Computed values

compound & symmetry & case & theory & result \\
\hline
monoclinic MgZnSb2O7 & C2 & - & MACE-MPA-0 (machine-learned potential) & formation energy -1.71 eV per atom \\
hexagonal Nb4ZnSnC2 & P-6m2 & - & HSE06 & density of states within about 0.2 eV of the Fermi level 0.380 states/eV per atom \\
rhombohedral ordered AlP0.5Sb0.5 & R3m & at 3 GPa & HSE06 & calculated band gap 0.99 eV \\
trigonal Cs3HF2 & P-3m1 & - & TPSSh & calculated band gap 4.35 eV \\
hexagonal Ba2Zn3Si & P-6m2 & - & optPBE-vdW & formation energy -0.34 eV per atom \\
trigonal CsRb2At3 & P-3m1 & - & PBEsol & calculated band gap 3.00 eV \\
rhombohedral ordered In0.75Ga0.25Se0.5S0.5 & R3m & at 3 GPa & r²SCAN+D3(BJ) & lowest optical phonon at the zone centre (negative if imaginary) 30.12 cm⁻¹ \\
monoclinic CuAgSi2N2O2 & Pm & - & HSE06 & calculated band gap 2.25 eV \\